{"formula": "zero-bias MIM junction of FE Hf0.5Zr0.5O2(001) (Pca2_1) with Mo(110) on both sides", "case": "t = 8 cation layers, ordered alloy, bcc Mo strained to film, monodomain, abrupt interfaces, P = 0 for cubic fluorite, +1/2 O per outermost cation at top interface, P down (away from top)", "xc": "PBEsol on r²SCAN+rVV10 geometries", "remark": "not checked against measurements; includes any change in the interface's reconstruction", "energy change from the stoichiometric interface (relative to O2 at 0 K, uncorrected) [eV per O added]": -3.97}
{"formula": "atomic N adsorbed on bare monoclinic HfO2(001)", "case": "at an adsorbate coverage of 0.95 per square nanometre", "xc": "r²SCAN+rVV10", "remark": "the surface is metastable, as it has a lower form; a bond of the surface opens", "deformation energy of the surface [eV]": 1.35, "interaction energy of the deformed adsorbate and surface [eV]": -3.89, "nonlocal dispersion term of the adsorption energy [eV]": -0.13, "zero-point energy change on adsorption [eV]": 0.09, "highest harmonic wavenumber of the adsorbate [cm-1]": 1071}
{"formula": "amorphous indium gallium oxide with an atomic In:Ga ratio of 1:1", "case": "O atom (bonded to 1 In and 2 Ga at 1.82 to 2.16 Å), quenched, defect-free, sample ID 3", "xc": "r²SCAN with semicore states", "remark": "such values missed their lab check; a learned potential made the glass", "quadrupole coupling C_Q of ¹⁷O [MHz]": 5.16}
{"formula": "NH2/NH3-terminated AlN(0001) (3:1 ratio, all surface Al atoms capped)", "case": "band of the Al-N stretch of NH2 bonded to Al (mixed with the motion of the slab's own bonds; wag of NH2 bonded to Al; the lower in wavenumber of 2 such; 11 modes per cell), supercell cross-section 1.0 nm²", "xc": "DFT-PBEsol", "remark": "not checked against measurements; the slab has an unscreened polarization field", "infrared intensity (per cell, field normal to the surface) [km/mol]": 39}
{"formula": "the gas-phase dissociation Sn(tBu)(NMe2)3⁻ → Sn(NMe2)3⁻ + tBu", "xc": "ωB97M-V//ωB97X-D3(BJ)", "remark": "not checked against measurements", "dissociation energy at 0 K [eV]": 0.08}
{"formula": "Ba-alloyed SrTiO3 perovskite with 3 Ba on the Sr sublattice per 4 formula units", "case": "lowest arrangement found, (111) film at 0% biaxial strain, space group Pm, pseudocubic axes a ≤ b ≤ c", "xc": "DFT (LDA)", "remark": "the same calculation in r2SCAN+rVV10 missed its lab check; for one orientation of the dopants; the cell is polar, so this may be a frozen ferroelectric's response; r2SCAN+rVV10 missed a lab check of how strain shifts anatase's soft mode; omits the quantum motion that keeps real SrTiO3 non-polar", "soft-mode frequency along a [cm-1]": 101, "soft-mode frequency along b [cm-1]": 96, "soft-mode frequency along c [cm-1]": 96, "soft-mode share of the ionic permittivity along a": 0.22, "soft-mode share of the ionic permittivity along b": 0.15, "soft-mode share of the ionic permittivity along c": 0.15}
{"formula": "pair of neutral B and Cl atoms in vacuum", "case": "lowest electronic state found, classical scattering, repulsive part of the potential, vs. center-of-mass energy", "xc": "scalar-relativistic Hartree-Fock", "remark": "not checked against measurements", "momentum-transfer cross section (at 100 eV) [Å²]": 2.00, "momentum-transfer cross section (at 300 eV) [Å²]": 0.970, "momentum-transfer cross section (at 1000 eV) [Å²]": 0.380, "momentum-transfer cross section (at 3000 eV) [Å²]": 0.138}
{"formula": "alpha-quartz SiO2", "sg": "P3221", "case": "Sn on Si's site next to interstitial O, charge -2, C1 symmetry", "xc": "RPBE at r²SCAN's lattice", "bond length O-Si (the shortest at the defect) [Å]": 1.786}
{"formula": "InGaZnO4", "sg": "P2/m", "case": "N on O's site, with its cations ordered, on the O site with 3 In + 1 Zn neighbours at a mean 2.12 Å, net spin 0 μB at charge +5 and 1 μB at charge +4", "xc": "DFT-HSE06", "remark": "it has rearranged away from the named sites; an unsure charge correction", "mass-weighted displacement ΔQ between the charge states (+5/+4) [amu^½ Å]": 3.57, "largest displacement of an atom between the charge states (+5/+4) [Å]": 0.16}
{"formula": "reaction Ta(N(CH3)2)(NH3)* → Ta(N(CH3)2)(NH2)* + H* on N-terminated ε-TaN(10-11)", "xc": "r²SCAN+rVV10//rev-vdW-DF2", "remark": "this method puts whole depositions too far uphill", "reaction energy (each species adsorbed separately) [eV]": -1.55}
{"formula": "amorphous oxide with a metal composition of In:Ga:Zn = 10:1:1", "case": "O atom (bonded to 4 In at 2.08 to 2.40 Å), quenched, defect-free, sample ID 4", "xc": "DFT-r2SCAN", "remark": "such values missed their lab check; a learned potential made the glass", "quadrupole coupling C_Q of ¹⁷O [MHz]": 1.44, "field-gradient asymmetry η": 0.75}
{"formula": "Ta3N5", "sg": "Cmcm, orthorhombic", "case": "titanium interstitial", "xc": "DD-RSH-CAM", "remark": "a lower state may be missing; this method missed its lab check on levels", "zero phonon line (hole capture at charge +3) [eV]": 1.39, "relaxation energy (hole capture at charge +3) [eV]": 0.77, "mean phonon energy (hole capture at charge +3) [meV]": 53, "lower bound on the Huang Rhys factor (hole capture at charge +3)": 14.5, "classical barrier to nonradiative capture (hole capture at charge +3) [eV]": 0.13, "emission peak if radiative (hole capture at charge +3) [eV]": 0.62}
{"formula": "periclase (MgO)", "case": "hydrogen-nitrogen pair (H(i)–N(O)), C3v-symmetric defect, net charge 0", "xc": "RPBE at r²SCAN's lattice", "bond length H-N (at the defect) [Å]": 1.018, "distance H···O (to the nearest acceptor that the defect's H faces) [Å]": 2.216}
{"formula": "amorphous In-Ga-Zn oxide (In:Ga:Zn = 5:1:6)", "case": "Zn atom (bonded to 4 O; 3.50 Å from the defect) at an O vacancy holding one H (charge -1; as H on metal; the missing O was bonded to 2 In and 2 Zn; nearest metals In at 1.6 Å, In at 1.9 Å, In at 2.5 Å, Zn at 2.5 Å and Zn at 2.8 Å)", "xc": "DFT-r2SCAN", "remark": "such values missed their lab check; a learned potential made the glass; it may ionize in a larger cell; metals trap two of the electrons, and in HSE06 such forms are almost never as stable as charge +1; includes a lasting rearrangement of the glass; the sign means little, as η is near 1", "quadrupole coupling C_Q of ⁶⁷Zn [MHz]": 10.4, "field-gradient asymmetry η": 0.98}
{"formula": "reaction SeS2(g) + e⁻ → SeS⁺(g) + S⁻(g) + e⁻", "xc": "PBE0-D3(BJ)//ωB97X-D3(BJ)", "remark": "not checked against measurements", "thermochemical threshold energy at 0 K [eV]": 9.59}
{"formula": "TiN(111) with NH adsorbed at 100% of the lattice positions that the next N atoms would occupy", "case": "Cl atom (in Cl3Hf; bonded to Hf; accepting an H bond from N; one of 3 alike) of the adsorbed product of the step N-H* + HfCl4 → N-HfCl3* + HCl, surface concentration Γ = 1.08 nm⁻²", "xc": "r²SCAN ΔSCF on r²SCAN+rVV10 geometries", "remark": "not checked against measurements; an idealized termination; the product may have lower forms", "core-level Cl 2p3/2 binding-energy shift (relative to Cl bonded to Hf in gaseous HfCl4, after adding the adsorbate-free surface's work function) [eV]": -5.12, "initial-state part of the Cl 2p3/2 shift (relative to Cl bonded to Hf in gaseous HfCl4, after adding the adsorbate-free surface's work function) [eV]": -3.37, "final-state (screening) part of the Cl 2p3/2 shift (relative to Cl bonded to Hf in gaseous HfCl4, after adding the adsorbate-free surface's work function) [eV]": -1.75}